Simulation summary

Within MS-B86bl, plumbic oxide (PbO2) (space group Pnma) is found to have a density of states within about 0.4 eV of the Fermi level of 0.643 states/eV per atom. W2O2Cl5F (space group C2/m) was studied in HSE06, where its density of states within about 0.4 eV of the Fermi level equals 0.444 states/eV per atom.